Computed values

## clean C54-TiSi$_2$(001), reaction C4H12NSi* → CH3* + C3H9NSi* at a full inhibitor layer of bis(dimethylamino)dimethylsilane (bound by SiMe2(NMe2)2 → SiC4H12N* + C2H6N*; 1.3 per nm²), 1.57 nm² supercell
r2SCAN+rVV10 results
remark: the slab has a lower form
Si–C separation at the saddle point for the bond that breaks: 2.24 Å
lower bound on the imaginary frequency of the transition state: 155 cm^-1
ZPVE contribution to the activation energy: -0.06 eV